Calculations on CaCdFe$_4$O$_8$ (calcium cadmium iron oxide) (R3m, no. 160) (constrained to the CaZnFe$_4$O$_8$ lattice) with GGA-PBE yield an electronic DOS in a window of about ±0.4 eV centered on the Fermi energy of 0.514 states/eV per atom, a spin polarization around the Fermi energy of -23.70 % and a max. atomic spin moment m$_s$ of 3.431 μ_B.
With GGA-PBEsol, we obtain for ZrV$_2$H$_4$ (zirconium vanadium hydride) (I4$_1$/a, no. 88) an electronic DOS in a window of about ±0.4 eV centered on the Fermi energy of 0.509 states/eV per atom.
Calculations on TaTi$_2$NbO$_8$ (tantalum titanium niobium oxide) (Pmmm, no. 47) with DFT-LDA yield an electronic DOS in a window of about ±0.4 eV centered on the Fermi energy of 0.586 states/eV per atom and a max. atomic spin moment m$_s$ of 0.009 μ_B.
With WC, we obtain for GaB$_5$P$_3$As$_3$ (P3m1, no. 156) an electronic DOS in a window of about ±0.4 eV centered on the Fermi energy of 0.157 states/eV per atom.